Within r²SCAN-L, a 2D sheet of ordered Zr₀.₂₅Ti₀.₇₅Se₂ (R3̄m) (2L) is found to have a density of states within about 0.2 eV of the Fermi level of 0.155 states/eV per atom.
In substituting for Si in Fe5Al2Si (Fmmm) (1 in 4) was studied in DFT (PBEsol), where its largest spin moment on one atom equals 2.134 μB.
Within DFT (PBEsol), the neutral lanthanum self-interstitial (Laᵢ) in La₄PdNi (P4/mcc) (supercell size: 24 atoms, reference: pure elements) is found to have a formation energy of 1.12 eV.
Within SevenNet-l3i5 (machine-learned potential), MnFe₅Ni₄ (P4mm) (remark: without LO-TO splitting) is found to have a highest zone-center phonon of 326 cm⁻¹.